PbI2 (plumbous iodide) in Fm-3m, No. 225 | HSE06 | calculated band gap 2.4 eV; vs measured: PbI2 (hexagonal, P-3m1): band gap = 2.32 eV (298 K)
PbRb2GeBr6 in Pc, No. 7 | HSE06 | calculated least direct gap 2.48 eV
Co2C3N6 in R-3c, No. 167 | HSE06, on the structure from r2SCAN | electronic permittivity in HSE06 7.93
cubic lithium zinc antimonide | r2SCAN | density 5.27 g/cm³ | energy above competing phases -47 meV/atom | cohesive energy 2.31 eV/atom; vs measured: LiZnSb (GaGeLi type, P63mc): density = 5.222 g/cm³